Computed values

formula	symmetry	theory	calculated density [g/cc]	signed distance to the hull of all other phases (positive above) [meV atom⁻¹]	energy of cohesion [eV/atom]	Fermi-level density of states [per eV per atom]
PdFe3Ba2As4	P42/mcm	DFT-r2SCAN	6.51	9	4.08	0.24
V2Nb5N8	Cmcm	DFT-r2SCAN	7.13	66	6.56	0.23